Calculated properties

amorphous In-Ga-Zn oxide (In:Ga:Zn = 2:2:1), O atom (bonded to 2 In and 2 Ga; 3.51 Å from the defect) at interstitial H (charge +1; as a hydroxyl; nearest metals Ga at 2.4 Å, Ga at 2.4 Å, In at 2.9 Å, In at 3.1 Å and Ga at 3.1 Å) / r²SCAN (remark: such values missed their lab check; a learned potential made the glass) / oxygen-17 quadrupolar coupling C_Q: 3.54 MHz / EFG asymmetry parameter η: 0.43
am-InGaZnO4, O atom (bonded to 1 In, 1 Ga and 2 Zn; 2.91 Å from the defect) at an O vacancy holding two H (charge 0; as two H on metals; the missing O was bonded to 3 In and 1 Zn; nearest metals In at 1.8 Å, Zn at 2.0 Å, In at 2.2 Å, In at 2.6 Å and Ga at 3.5 Å) / HSE06 on r2SCAN geometries (remark: such values missed their lab check; a learned potential made the glass; includes a lasting rearrangement of the glass) / oxygen-17 quadrupolar coupling C_Q: 3.83 MHz
amorphous In-Ga-Zn-O (In:Ga:Zn = 1:3:2), O atom (bonded to 2 In and 1 Ga; to 3 In and 1 Ga without the defect; 3.88 Å from the defect) at interstitial H (charge -1; as a hydroxyl; nearest metals Zn at 2.4 Å, Zn at 2.5 Å, Ga at 2.5 Å, Zn at 2.8 Å and In at 3.1 Å) / r²SCAN (remark: such values missed their lab check; a learned potential made the glass; metals trap two of the electrons, and in HSE06 such forms are almost never as stable as charge +1; includes a lasting rearrangement of the glass) / oxygen-17 quadrupolar coupling C_Q: 2.79 MHz / EFG asymmetry parameter η: 0.48
amorphous In-Ga-Zn-O (In:Ga:Zn = 1:1:4), O atom (bonded to 2 In and 2 Zn at 2.03 to 2.18 Å), quenched sample no. 2, free of defects / r²SCAN (remark: such values missed their lab check; a learned potential made the glass) / oxygen-17 quadrupolar coupling C_Q: -2.14 MHz / EFG asymmetry parameter η: 0.52
am-In2O3, O atom (bonded to 4 In; 3.53 Å from the defect) at interstitial H (charge -1; as a hydroxyl; nearest metals In at 2.9 Å, In at 2.9 Å, In at 2.9 Å, In at 3.0 Å and In at 3.0 Å) / LAK on r2SCAN geometries (remark: such values missed their lab check; a learned potential made the glass; it may ionize in a larger cell; metals trap two of the electrons, and in HSE06 such forms are almost never as stable as charge +1; includes a lasting rearrangement of the glass) / oxygen-17 quadrupolar coupling C_Q: -1.81 MHz
amorphous In-Ga-Zn-O (In:Ga:Zn = 5:1:6), O atom (bonded to 2 In and 1 Zn; 3.53 Å from the defect) at an O vacancy (charge 0; the missing O was bonded to 2 In and 2 Zn; nearest metals In at 1.6 Å, Zn at 1.8 Å, Zn at 2.1 Å, In at 2.3 Å and Ga at 3.7 Å) / r²SCAN (remark: such values missed their lab check; a learned potential made the glass) / oxygen-17 quadrupolar coupling C_Q: 4.71 MHz / EFG asymmetry parameter η: 0.55
amorphous In-Zn-O with In:Zn = 1:1, O atom (bonded to 4 In; 3.10 Å from the defect) at an O vacancy (charge +2; the missing O was bonded to 2 In and 1 Zn; nearest metals In at 2.0 Å, In at 2.1 Å, Zn at 2.8 Å, Zn at 3.3 Å and Zn at 3.5 Å) / HSE06 on r2SCAN geometries (remark: such values missed their lab check; a learned potential made the glass) / oxygen-17 quadrupolar coupling C_Q: -1.01 MHz
amorphous In-Ga-Zn oxide (In:Ga:Zn = 4:1:1), O atom (bonded to 3 In and 1 Zn; 3.12 Å from the defect) at an O vacancy (charge 0; the missing O was bonded to 4 In; nearest metals In at 1.6 Å, In at 2.0 Å, In at 2.2 Å, In at 2.6 Å and Ga at 3.7 Å) / HSE06 on r2SCAN geometries (remark: such values missed their lab check; a learned potential made the glass; it may ionize in a larger cell) / oxygen-17 quadrupolar coupling C_Q: 2.49 MHz
amorphous In-Ga-Zn-O (In:Ga:Zn = 2:1:1), O atom (bonded to 3 In at 2.01 to 2.19 Å), quenched sample no. 7, free of defects / HSE06 on r2SCAN geometries (remark: such values missed their lab check; a learned potential made the glass) / oxygen-17 quadrupolar coupling C_Q: 5.51 MHz
amorphous In-Ga-Zn-O (In:Ga:Zn = 2:1:2), O atom (bonded to 1 In, 1 Ga and 2 Zn; 3.92 Å from the defect) at interstitial H (charge -1; as a hydroxyl; nearest metals Ga at 2.4 Å, Zn at 2.4 Å, Zn at 2.6 Å, Zn at 2.7 Å and Zn at 2.9 Å) / LAK on r2SCAN geometries (remark: such values missed their lab check; a learned potential made the glass; metals trap two of the electrons, and in HSE06 such forms are almost never as stable as charge +1; includes a lasting rearrangement of the glass) / oxygen-17 quadrupolar coupling C_Q: 1.97 MHz
amorphous In-Zn-O with In:Zn = 1:5, O atom (bonded to 1 In and 3 Zn; 2.95 Å from the defect) at an O vacancy holding one H (charge -1; as H on metal; the missing O was bonded to 4 Zn; nearest metals Zn at 1.8 Å, Zn at 1.9 Å, Zn at 2.2 Å, Zn at 2.8 Å and Zn at 3.4 Å) / r²SCAN (remark: such values missed their lab check; a learned potential made the glass; it may ionize in a larger cell; metals trap two of the electrons, and in HSE06 such forms are almost never as stable as charge +1) / oxygen-17 quadrupolar coupling C_Q: -2.57 MHz / EFG asymmetry parameter η: 0.84
amorphous In-Zn-O with In:Zn = 1:3, O atom (bonded to 2 In and 2 Zn; to 2 In and 3 Zn without the defect; 2.84 Å from the defect) at interstitial H (charge -1; as a hydroxyl; nearest metals Zn at 2.3 Å, Zn at 2.4 Å, In at 2.7 Å, Zn at 2.7 Å and Zn at 2.8 Å) / r²SCAN (remark: such values missed their lab check; a learned potential made the glass; it may ionize in a larger cell; metals trap two of the electrons, and in HSE06 such forms are almost never as stable as charge +1) / oxygen-17 quadrupolar coupling C_Q: -1.40 MHz / EFG asymmetry parameter η: 0.47
amorphous In-Ga-Zn oxide (In:Ga:Zn = 3:1:2), O atom (bonded to 2 Ga and 1 Zn; to 1 In and 2 Ga without the defect; 2.97 Å from the defect) at an O vacancy holding two H (charge +2; as one H on metal and a hydroxyl; the missing O was bonded to 1 In, 1 Ga and 2 Zn; nearest metals Zn at 1.7 Å, Ga at 2.0 Å, Zn at 2.1 Å, In at 3.0 Å and Ga at 3.4 Å) / r²SCAN (remark: such values missed their lab check; a learned potential made the glass; includes a lasting rearrangement of the glass) / oxygen-17 quadrupolar coupling C_Q: 5.06 MHz / EFG asymmetry parameter η: 0.58
amorphous In-Ga-O with In:Ga = 3:1, O atom (bonded to 3 In and 1 Ga at 1.97 to 2.30 Å), quenched sample no. 2, free of defects / LAK on r2SCAN geometries (remark: such values missed their lab check; a learned potential made the glass) / oxygen-17 quadrupolar coupling C_Q: 2.26 MHz